## cubic double perovskite Ba2UZnO6, neutral O-site vacancy (VO), supercell of 40 atoms
r²SCAN results
remark: doubtful: the cell isn't fully relaxed
theoretical largest Eg near the Fermi energy: 1.291 eV
theoretical highest occupied to lowest unoccupied eigenvalue gap: 0.000 eV

## HfSnS2Te2 (P2/m)
rev-vdW-DF2 results
average volume per atom: 27.4 Å³/atom

## K2VCl3F (No. 71), (010) facet, 4.9 Å thick film
GGA-PBEsol results
remark: not the ground state
largest atomic spin magnetic moment: 2.293 μ_B

## Hf3Ti3GeSi2 (No. 189), (10-10) facet, 6.0 Å thick film
GGA-PBEsol results
theoretical E_gap: 0.00 eV